Computed values

Q: What does vdW-DF-C09 give for IrCu2Al3 (space group P-3m1) (remark: doubtful: it includes the strain energy of another functional's geometry)?
A: The E_f is -0.5 eV per atom.